DFT results

Task: estimate the rev-vdW-DF2//r2SCAN+rVV10 result for the reaction Ru(EtCp)* + H2 → RuH* + EtCpH on methylated amorphous SiO2 (a model of SiOCH), with 2.8 Si-CH3 and 1.4 OH per nm², carrying the product of O-H* + Ru(EtCp)2 → O-Ru(EtCp)* + EtCpH (in-plane cell area 1.45 nm²) (remark: not checked against measurements; a lower path may exist; a spin crossing wasn't calculated; one patch of a glass that a learned potential made; the precursor's own reaction is doubtful; the slab may have a lower form).
Answer: E_a from the adsorbed state 1.78 eV and transition-state energy referenced to the reactants at infinite separation 1.35 eV

Q: What does r2SCAN+rVV10 give for the reaction SiHCl3(g) → SiHCl2* + Cl* (dissociative adsorption) at the two atoms of one dimer (bare Ge and bare Ge) on Ge(001)-(2×1) with all other surface sites capped by H (in-plane supercell area 2.56 nm²) (remark: this method missed its lab check on barriers)?
A: The activation barrier from the adsorbed state is 0.35 eV, the apparent barrier referenced to separated reactants is -0.03 eV, the barrier for the reverse reaction is 1.62 eV and the effective energy barrier (largest climb from any state to any later state on the path) is 0.35 eV.

Task: estimate the HSE06-D3(BJ)//r2SCAN+rVV10 result for the reaction Hf(NEtMe)4 → Hf(NEtMe)3* + NEtMe* (dissociative adsorption) on bare Si(100), with buckled dimers (p(2×2)) (in-plane supercell area 1.18 nm²) (remark: r2SCAN+rVV10 missed its lab check on barriers; a higher saddle may lie on the way; a lower path may exist; crowded by its periodic images; the saddle may be that of another motion).
Answer: activation barrier from the adsorbed state 1.82 eV and apparent barrier referenced to separated reactants -2.58 eV

Q: What does r2SCAN+rVV10 give for the reaction SiH3CH3(g) → SiH3* + CH3* (dissociative adsorption; SiH3 goes to the Ge atom and CH3 to the Si atom) at neighbouring atoms of two dimers in one row (bare Si and bare Ge) on otherwise H-covered Si(001)-2×1 (2.36 nm² cell) (remark: this method missed its lab check on barriers)?
A: The activation barrier from the adsorbed state is 1.11 eV, the apparent barrier referenced to separated reactants is 0.61 eV and the barrier for the reverse reaction is 2.93 eV.

Q: What does r2SCAN+rVV10 give for the reaction N-H* + SiMe3(NEt2) → N-SiMe3* + HNEt2 (SiMe3(NEt2) = (diethylamino)trimethylsilane) on non-crystalline Si3N4 with 4.3 surface NH2 and 4.3 surface NH per square nanometer (in-plane cell area 1.16 nm²) (remark: this method missed its lab check on barriers; its edge-sharing tetrahedra may be unusually reactive; one patch of a glass that a learned potential made; the slab has a lower form)?
A: The E_a from the adsorbed state is 1.48 eV and the transition-state energy referenced to the reactants at infinite separation is 0.68 eV.

Q: What does rev-vdW-DF2//r2SCAN+rVV10 give for the reaction RuCpEt(CO)2 → Ru(C5H5)Et(CO)* + CO (RuCpEt(CO)2 = dicarbonyl(cyclopentadienyl)(ethyl)ruthenium) on amorphous Ta2O5 with 4.7 OH per nm² (1.27 nm² cell) (remark: r2SCAN+rVV10 missed its lab check on barriers; one patch of a glass that a learned potential made; the saddle may be that of another motion; the slab has a lower form)?
A: The E_a from the adsorbed state is 2.28 eV and the transition-state energy referenced to the reactants at infinite separation is 1.29 eV.

Task: estimate the ωB97M-V//r2SCAN+rVV10 result for the reaction O-H* + Si2H6 → O-SiH3* + SiH4 on amorphous Al2O3 with 7.2 OH per 100 Å² of surface (in-plane cell area 1.11 nm²) (remark: r2SCAN+rVV10 missed its lab check on barriers; includes a surface proton's move; one patch of a glass that a learned potential made; other bonds change too; the slab has a lower form).
Answer: E_a from the adsorbed state 1.03 eV

Task: estimate the RPBE//r2SCAN+rVV10 result for the reaction N-H* + SiMe3(NMe2) → N-SiMe3* + HNMe2 (first ligand exchange) on TiN(111), with a full layer of NH in the places of the next N (in-plane supercell area 0.93 nm²) (remark: r2SCAN+rVV10 missed its lab check on barriers).
Answer: activation barrier from the adsorbed state 3.17 eV, apparent barrier referenced to separated reactants 3.55 eV, reverse barrier from the adsorbed products 1.92 eV and energetic span of the reaction path, desorption included (largest rise from any state to a later one) 3.55 eV

Q: What does rev-vdW-DF2//r2SCAN+rVV10 give for the reaction H* + H* → H2(g) (recombinative desorption) at an atom of a step's edge and a top atom bonded to it (C-H and Si-H) on H-covered 4H-SiC(0001) with bilayer steps (2.62 nm² cell) (remark: r2SCAN+rVV10 missed its lab check on barriers)?
A: The reaction barrier is 3.33 eV and the reverse barrier from the adsorbed products is 0.57 eV.

Task: estimate the rev-vdW-DF2 on r2SCAN+rVV10 geometries result for the reaction Si-O + HBr → Si-Br + H-O of one molecule with one Si-O bond in P2O5-SiO2 glass with an atomic ratio Si:P of 8:1 (model composition Si32P4O74) (at the bond site of the lowest-energy saddle point identified) (remark: barely checked against measurements; the glass is a bond-switching model; probably about 0.2 eV too low, to judge by coupled cluster on molecules).
Answer: ΔE‡ relative to the molecule's lowest minimum beside the bond 0.84 eV

Q: What does HSE06-D3(BJ)//r2SCAN+rVV10 give for the reaction O-AlCl2* + H2O → O-AlCl(OH)* + HCl (co-reactant's ligand exchange; following O-H* + AlCl3 → O-AlCl2* + HCl; the grafted Al is bonded to one O and one OH of the surface) on amorphous InGaZnO4 with 6.9 OH per nm² (1.16 nm² cell) (remark: r2SCAN+rVV10 missed its lab check on barriers; a higher saddle may lie on the way; one patch of a glass that a learned potential made; the barrier may be largely the molecule's release from another site)?
A: The activation barrier from the adsorbed state is 0.89 eV, the apparent barrier referenced to separated reactants is 0.06 eV, the reverse barrier from the adsorbed products is 0.09 eV and the energetic span of the reaction path, desorption included (largest rise from any state to a later one) is 1.31 eV.

Q: What does optB88-vdW//r2SCAN+rVV10 give for the reaction [C2H3O2]* + MoCl5 → Cl* + [C2H3O2]MoCl4* at a full inhibitor layer of acetic acid (bound by AcOH → C2H3O2* + ½ H2; 7.4 per nm²) on clean tungsten (110) surface (in-plane cell area 1.48 nm²) (remark: not checked against measurements; the adsorbed precursor is ionized, so this holds only at about one per cell)?
A: The E_a from the adsorbed state is 2.94 eV.